DFT results

- Zn2P2Se6 (space group C2/m, no. 12): HSE06+D3 volume 21.8 Å³ per atom
- CaTa2O6 (space group P-31m, no. 162): DFT-r2SCAN energy above competing phases 46 meV/atom
- Cs4Na3Ac7O14 (space group R3m, no. 160), start: r²SCAN: G0W0 from r2SCAN least direct gap by G0W0 from r2SCAN 4.93 eV, excess of the least direct gap over the band gap by G0W0 from r2SCAN 0.00 eV
- ScGa2O3(OH)3 (space group Cm, no. 8): r2SCAN+rVV10 volume 9.3 Å³ per atom
- ThTc2Si2 (space group I4/mmm, no. 139): DFT-r2SCAN density 9.04 g/cm³, cohesive energy 6.25 eV/atom, states at Fermi level 0.92 per eV per atom
- KBeBr2Cl (space group C2/m, no. 12): r2SCAN+rVV10 (remark: without LO-TO splitting) highest zone-center phonon frequency 591 cm⁻¹
- K5P3S8 (space group P1, no. 1): HSE06+D3 calculated least direct gap 3.89 eV, density 2.24 g/cm³, energy above competing phases 13 meV/atom
- InCl3 (space group P6_3/mcm, no. 193): r2SCAN+rVV10 net magnetic moment 0.00 μB per atom